First-principles data

Task: estimate the r2SCAN+rVV10 with HSE06 band edges result for a cubic SrTiO₃ (110)/cubic MgAl₂O₄ (110) junction.
Answer: VBM of SrTiO₃ relative to MgAl₂O₄ 0.718 eV and CBM of SrTiO₃ relative to MgAl₂O₄ -3.22 eV